With r²SCAN, we obtain for the (100) surface of PtPd6Ag2 in C2/m (16.6 Å film) a work function φ of 4.70 eV.
With optB88-vdW, we obtain for the (001) surface of Pd5Se4 in P21/c (10.8 Å film) a work function φ of 5.33 eV.
With PBEsol, we obtain for a film, in (110) orientation, of Fe5WSi4 (thickness: approx. 8 Å, indexing: ordered cell, substitution: Cr for outermost Fe) (remark: doubtful) a work function φ of 4.72 eV.
Calculations on the (11-20) facet of Ti2Cr2C3N in R-3m (7.3 Å thick film) with HISS yield a work function φ of 4.45 eV.
With BEEF-vdW, we obtain for the (10-11) surface of Pd6AuIn8 in R-3 (12.5 Å film) a work function φ of 4.49 eV.
With PBEsol, we obtain for a film, in (0001) orientation, of Mn3Fe (thickness ≈ 12 Å, indexed as {0001} in the underlying hexagonal cell) a work function φ of 5.05 eV.
With r²SCAN, we obtain for the (10-10) facet of Ti7Ni3 in P6_3mc (13.5 Å thick film) a work function φ of 3.34 eV.
With HSE06, we obtain for a film, in (100) orientation, of ZrPd2Al5 (thickness: approx. 10 Å, indexing: ordered cell, substitution: In for outermost Al) a work function φ of 4.23 eV.